Simulation summary

According to MS2, WMoSTe3 in Pmc21 (remark: doubtful: it includes the strain energy of another functional's geometry) has an E_form of -0.3 eV per atom.